{"formula": "TiV3O8 (titanium vanadium oxide)", "sg": "Pmm2", "xc": "PW91", "remark": "doubtful: it includes the strain energy of another functional's geometry", "total-energy difference E − E(ordered Immm) [meV per atom]": -5.898}
{"formula": "Sn3GeO8", "sg": "Cmmm", "xc": "WC", "remark": "doubtful: it includes the strain energy of another functional's geometry", "total-energy difference E − E(ordered Immm) [meV per atom]": -4.853}
{"formula": "Sc2AlN3", "sg": "C2/m", "xc": "HSE06", "remark": "doubtful: it includes the strain energy of another functional's geometry", "total-energy difference E − E(ordered Immm) [meV per atom]": -8.731}
{"formula": "GeSi3O8", "sg": "Pmm2", "xc": "PBEsol", "total-energy difference E − E(ordered Immm) [meV per atom]": 3.219}
{"formula": "ZrTi2N3 (zirconium titanium nitride)", "sg": "C2/m", "case": "C2/m ordering", "xc": "LAK", "remark": "doubtful: it includes the strain energy of another functional's geometry", "total-energy difference E − E(ordered Immm) [meV per atom]": -5.096}
{"formula": "Hf3SiO8", "sg": "Cmmm", "case": "Pmmn order", "xc": "PBE", "total-energy difference E − E(ordered Immm) [meV per atom]": -3.888}
{"formula": "Li2CuO2 (lithium copper oxide)", "sg": "Imm2", "xc": "PBE+D3(BJ)", "remark": "doubtful: it includes the strain energy of another functional's geometry", "total-energy difference E − E(ordered Immm) [meV per atom]": 207.8}
{"formula": "Cd2HgF6", "sg": "C2/m", "xc": "PBE", "remark": "doubtful: it includes the strain energy of another functional's geometry", "total-energy difference E − E(ordered Immm) [meV per atom]": 0.006}